Q: What does r2SCAN meta-GGA give for CuW2N3 in P-6m2?
A: The atomic volume is 11 Å³/atom.

Task: estimate the r2SCAN+rVV10 result for NF3 in P-3.
Answer: atomic volume 13 Å³/atom

Task: estimate the r2SCAN meta-GGA result for MgNb6In2 in I4/mmm.
Answer: atomic volume 19 Å³/atom

Task: estimate the r2SCAN meta-GGA result for RbBa2HfO4F in I4/mcm.
Answer: atomic volume 19 Å³/atom